crystal, space group, system, method, isotropic ¹³C hyperfine coupling a [MHz], axial ¹³C hyperfine coupling b (A∥ = a + 2b) [MHz], net spin on the atom (in its Voronoi cell) [electrons]
4H-SiC, P6₃mc, "substitutional Al impurity at the Si site adjacent to interstitial C, 4H polytype, charge 0, spin 1/2, on the quasi-cubic site of Si, about Cs symmetry, nucleus: C with 3 Si at 1.85 to 1.86 Å and 1 Al at 1.94 Å, 2.84 Å from the atom with the most spin, mean of 2 alike", DD-PBE0 on HSE06 geometries, 12.2, 1.34, 0.012